Simulation summary

Task: estimate the PET-MAD-S 1.6 (machine-learned potential) result for SnSiO4 [P21] (-1.5% biaxial strain in the (010) plane).
Answer: mean atomic volume 14.2 Å³ per atom

Q: What does PET-OMAD-S (machine-learned potential) give for BaSrPI [R3m]?
A: The mean atomic volume is 36.0 Å³ per atom.

Task: estimate the MACE-MPA-0 (machine-learned potential) result for Ta2WN3 [P-6].
Answer: mean atomic volume 10.8 Å³ per atom

Task: estimate the rigid-ion Morse (force field) result for ordered Ba0.5Sr0.5ZrO3 [R3m] (remark: doubtful).
Answer: mean atomic volume 14.6 Å³ per atom